Al2O3: α-Al2O3 with 1 C, 1 N and 1 H added, and 1 Al removed, in charge state −1, structure 196b3b | r²SCAN | relative energy (starting structure = 0) -1.32 eV
Si: silicon with 4 H added, structure fcde6e | PBEsol | relative energy (starting structure = 0) -2.85 eV
HfO2: monoclinic HfO2 with 2 F and 1 Ti added, and 1 Hf and 1 O removed, structure 616f63 | PBEsol | relative energy (starting structure = 0) -0.28 eV
SiC: 4H-SiC with 2 Al, 1 C and 1 N added, and 2 Si removed, in charge state −2, structure 881bb1 | r²SCAN | relative energy (starting structure = 0) -1.40 eV
Cu: the Cu(111) surface with 1 Cu, 2 O and 1 S added, structure d2eada | PBEsol | relative energy (starting structure = 0) -0.48 eV
SiO2: α-quartz with 3 C added, structure c0c0ee | r²SCAN | relative energy (starting structure = 0) -1.04 eV
GaN: GaN with 1 F, 1 Mg and 2 H added, and 1 Ga and 1 N removed, in charge state +1, structure 6881f3 | PBEsol | relative energy (starting structure = 0) 0.12 eV
ZrO2: monoclinic ZrO2 with 1 Nb added, and 1 O and 1 Zr removed, in charge state +1, structure 46653a | r²SCAN | relative energy (starting structure = 0) -0.58 eV
TiN: the TiN(001) surface with 2 O, 1 W and 3 H added, structure 8e690c | r²SCAN | relative energy (starting structure = 0) -9.79 eV
InAs: the InAs(110) surface with 1 O and 1 Si added, structure e941aa | PBEsol | relative energy (starting structure = 0) -0.76 eV